Task: estimate the HSE06 result for RbCaCO3F (P-6m2, No. 187).
Answer: theoretical lowest direct bandgap 6.15 eV and theoretical E_gap with SO coupling 6.15 eV